Simulation summary

Crystal & Symmetry & Case & Theory & Remark & Spin-up residual resistivity (spin parallel to the initial moments) [μΩ-cm] & ρ$_{0}$↓ (↓ = spin antiparallel to the starting moments) [μΩ-cm] \\
\hline
trinickel aluminide & Pm$\bar{3}$m, No. 221 & atomic site-swapping disorder, long-range order parameter 0.90, where 1 is ordered and 0 random, begun with parallel moments, atoms at rest, averaged over directions & PBEsol + Kubo-Greenwood & not checked against measurements; spin-orbit coupling, which is left out, would probably raise it; functionals differ widely on it; any ferromagnetism of this host is weak, and may not be real & 79 & 130 \\